[r2SCAN] monoclinic ordered Hg0.6Zn0.4Te (space group C2): formation energy from the elements = -0.34 eV atom⁻¹
[HSE06] SrTiF6 (space group Fm-3m): formation energy from the elements = -3.84 eV atom⁻¹
[HSE06] tetragonal strontium orthostannate (space group P42/ncm): formation energy from the elements = -2.44 eV atom⁻¹
[HSE06] cubic Sc2RhZn (space group Fm-3m) (remark: doubtful: it includes the strain energy of another functional's geometry): formation energy from the elements = -0.78 eV atom⁻¹
[PBEsol] monoclinic MoRuNi (space group P21/m): formation energy from the elements = -0.06 eV atom⁻¹
[HSE06] Au4Ag2LiCd2 (space group Cm): formation energy from the elements = -0.23 eV atom⁻¹
[r2SCAN-L] tetragonal Ag3Cu (space group P4/nmm) (remark: doubtful: it includes the strain energy of another functional's geometry): formation energy from the elements = 0.04 eV atom⁻¹
[SCAN] orthorhombic LiMgInO3 (space group Imm2) (remark: doubtful: it includes the strain energy of another functional's geometry): formation energy from the elements = -2.34 eV atom⁻¹
[PBEsol] VCu2 (space group I4/mmm): formation energy from the elements = 0.08 eV atom⁻¹
[HSE06] monoclinic Zr2Ta3Si4 (space group P21/c) (remark: doubtful: it includes the strain energy of another functional's geometry): formation energy from the elements = -0.93 eV atom⁻¹
[PET-OMAD-S (machine-learned potential)] monoclinic CsAlTe2 (space group C2/c): formation energy from the elements = -0.80 eV atom⁻¹
[HSE06] LaYBi2 (space group R-3m) (remark: doubtful: it includes the strain energy of another functional's geometry): formation energy from the elements = -1.23 eV atom⁻¹